Computed values

With SevenNet-0 (machine-learned potential), we obtain for CuO₂Zn (space group #46) a formation energy of -0.93 eV/atom.
Calculations on Ga₂LiSc₂ (space group #127) (-2.4% biaxial strain in the (100) plane) with r²SCAN yield a lattice constant c of 4.011 Å, a density of 4.189 g/cm³, a mean distance to the nearest neighbour of 2.686 Å, a shortest distance from Sc to its first shell of neighbours of 2.779 Å, a longest distance from Sc to its first shell of neighbours of 3.655 Å and a strain normal to the (100) plane of 2.211 %.
With GGA-PBE, we obtain for HgMg₅O₆ (space group #12) a formation energy of -2.21 eV/atom.
Calculations on Ba₂NbO₆Ru (space group #123) (+1.5% biaxial strain in the (110) plane) with vdW-DF2 yield a volume of 14.9 Å³/atom.
With GGA-PBEsol, we obtain for AsCa₂Cl (space group #156) a bulk modulus of 36 GPa.
With LAK, we obtain for As₃GaIn₃P (space group #25) (+1.5% uniaxial strain along [100], other dimensions held) an energy relative to the unstrained cell of 1.979 meV/atom and a uniaxial stress, positive in tension of 1.631 GPa.
With r²SCAN, we obtain for CN₃Nb₂Ta₂ (space group #139) (+3% biaxial strain in the (001) plane) a density of states within about 0.2 eV of the Fermi level of 0.475 states/eV per atom, an energy relative to the unstrained cell of 42.37 meV/atom and a mean in-plane stress, positive in tension of 19.38 GPa.
Calculations on a 2D sheet of MoS₆W₂ with GGA-PBE yield a hole mass (harmonic mean over directions) of 0.456 m_e.
With TPSS, we obtain for I₂N₂NaSc (space group #127) (remark: doubtful: it includes the strain energy of another functional's geometry) a formation energy of -0.83 eV/atom.
With DFT-LDA, we obtain for CsCl-type RuV (+1% biaxial strain in the (001) plane) a lowest optical phonon at the zone centre (negative if imaginary) of 76.57 cm⁻¹.
Calculations on Hf₂N₇W₅ (space group #12) with GGA-PBE yield a density of 13.83 g/cm³, a mean distance to the nearest neighbour of 2.114 Å, a lattice constant a of 10.88 Å, a lattice constant b of 2.944 Å, a lattice constant c of 11.08 Å and a β of the conventional cell of 111.7 °.
Calculations on AgLiMgTe₂ (space group #12) with PET-OMat-S (machine-learned potential) yield a formation energy of -0.38 eV/atom.